Calculated properties

Crystal, Case, Theory, Remark, Phonon mean-free-path threshold below which 10% of heat conduction occurs [nm], Phonon mean-free-path threshold below which 50% of heat conduction occurs [nm], Phonon mean-free-path threshold below which 90% of heat conduction occurs [nm]
tetragonal germania, calculated under the RTA at a temperature of 300 K, PBEsol (partly with r2SCAN force constants) + Boltzmann transport (3- and 4-phonon and isotope scattering), -, 8.9, 58, 850
gallium(III) nitride, calculated under the RTA at a temperature of 300 K, PBEsol (partly with r2SCAN force constants) + Boltzmann transport (3- and 4-phonon and isotope scattering), -, 70, 350, 4900
gallium(III) phosphide, calculated under the RTA at a temperature of 300 K, HSE06 (partly with r2SCAN force constants) + Boltzmann transport (3- and 4-phonon and isotope scattering), -, 70, 840, 4500
4H-silicon carbide, "4H phase, at 300 K, within the relaxation time approximation", r2SCAN + Boltzmann transport (3- and 4-phonon and isotope scattering), -, 74, 820, 8200
baddeleyite-type hafnia, calculated under the RTA at a temperature of 300 K, HSE06 (partly with r2SCAN force constants) + Boltzmann transport (3- and 4-phonon and isotope scattering), the host's anharmonic force constants fit less well than usual, 3.1, 40, 400